{"formula": "interstitial Ru in amorphous Ti38B25N37", "case": "optimized from starting points in the largest free-volume pockets, avg. over sites", "xc": "RPBE on r2SCAN geometries", "remark": "the same calculation in r2SCAN missed its lab check; a learned potential made the glass; single hops understate the barrier to diffusion", "barrier of the easiest single hop [eV]": 1.53, "solution energy at the easiest hop's saddle (against bulk Ru) [eV]": 2.21}